Computed values

## V₃TiC₂N₂ (P-6m2)
PET-OMat-S (machine-learned potential) results
formation energy per atom: -0.8 eV per atom

## Cd2OSe (P4/nmm)
LAK results
remark: doubtful: it includes the strain energy of another functional's geometry
formation energy per atom: -1.0 eV per atom